Calculations on an In monovacancy (V_{In}) in monoclinic InGaZnO4 [P2/m] (Ga and Zn ordered in rows, charge -1, spin 1, on the In site with 6 O at a mean 2.19 Å, about C2h symmetry, nucleus: In with 6 O at 2.09 to 2.26 Å, 2.23 Å from the atom with the most spin, mean of 4 alike) with PBEsol on HSE06 geometries (remark: this charge is never the stable one; the isotropic part lacks core polarization) yield an isotropic ¹¹⁵In hyperfine coupling a of -45.4 MHz and an axial ¹¹⁵In hyperfine coupling b (A∥ = a + 2b) of -0.80 MHz.
Calculations on initially clean Ru(0001) after adsorption of 1.3 N atoms per nm² (0.76 nm² cell) with r²SCAN+rVV10 (remark: from a provisional projection) yield a mean N-Ru ICOHP (added N bonded to 3 Ru, in an hcp hollow) of -5.20 eV and a mean N-Ru bond order ICOBI (added N bonded to 3 Ru, in an hcp hollow) of 0.77.
Calculations on one He atom in HfO2 in the amorphous state (at one cell's lowest site, centred 2.31 Å from the nearest atom of the undisturbed glass, closest contact He to O 2.39 Å, at rest) with r²SCAN+rVV10 (remark: a learned potential made the glass) yield a harmonic wavenumber of the guest with the glass held still (highest mode) of 440 cm-1, a harmonic wavenumber of the guest with the glass held still (2nd highest mode) of 230 cm-1 and a harmonic wavenumber of the guest with the glass held still (3rd highest mode) of 110 cm-1.
With CCSD(T)//ωB97X-D3(BJ), we obtain for the gas-phase dissociative electron attachment e⁻ + TeH(SiMe3) → Te(SiMe3) + H⁻ (remark: not checked against measurements) a thermochemical threshold energy at 0 K of 2.02 eV.
Calculations on the band of the bend of CH bonded to two C and Ru (the 2nd highest in wavenumber of 6 such; one mode per cell) at the reacting site after the step Si-H* + RuCp2 → Si-Ru(C5H5)* + CpH on H/Si(100)-(2×1) at 1 ML coverage (one H on each dimerized Si) (1.2 nm² cell) with rev-vdW-DF2 (remark: not checked against measurements; the product may have lower forms) yield an infrared intensity (per cell, field normal to the surface) of 0.0 km/mol.
With r²SCAN-D4//ωB97X-D3(BJ), we obtain for the gas-phase reaction Si(OCH3)3(CH2CH2CH3) + SiF(OSiH3)3 → SiF(OCH3)2(CH2CH2CH3) + Si(OCH3)(OSiH3)3 (second reactant: a molecular model of a fluoride; surface modeled: silica) (remark: not checked against measurements; part of the path wasn't followed, so the barrier may be higher) an activation enthalpy at 298 K (from separated reactants, singlet path) of 55.6 kJ/mol.
With RPBE-D3(0) on r²SCAN+rVV10 geometries, we obtain for a lone CO molecule on substrate-free graphene with a C6 ring vacancy whose 6 perimeter carbon sites are occupied by oxygen (remark: r2SCAN+rVV10 missed its lab check on the few such cases measured) an adsorption energy (in its physisorption well, negative if bound) of -0.141 eV.
With DD-PBE0 on HSE06 geometries, we obtain for a substitutional Fe impurity at the Si site (Fe_{Si}) in beta-Si3N4 (charge 0, spin 2, about Cs symmetry, nucleus: N with 2 Si at 1.73 Å and 1 Fe at 1.83 Å, 1.83 Å from the atom with the most spin) (remark: the ground state is unsure) an isotropic ¹⁴N hyperfine coupling a of 3.76 MHz, an axial ¹⁴N hyperfine coupling b (A∥ = a + 2b) of 1.94 MHz, a quadrupole coupling eQVzz/h of ¹⁴N of -1.70 MHz and a net spin on the atom (in its Voronoi cell) of 0.108 electrons.